{"formula": "wurtzite aluminum nitride", "sg": "P6₃mc", "case": "complex of an Al vacancy defect and Ge on the Al site, charge 0, spin 1, about C1 symmetry, nucleus: Al with 4 N at 1.87 to 1.89 Å, 1.87 Å from the atom with the most spin, the lower in isotropic coupling's size of 2 such", "xc": "HSE06", "²⁷Al nuclear quadrupole coupling constant (NQCC) [MHz]": -2.98, "η": 0.82, "atomic spin population (Voronoi partitioning) [electrons]": 0.001, "Ns↑ − Ns↓ in the atom's PAW sphere [electrons]": -0.003, "p-orbital spin population in the atom's PAW sphere [electrons]": -0.005, "Nd↑ − Nd↓ in the atom's PAW sphere [electrons]": 0.005}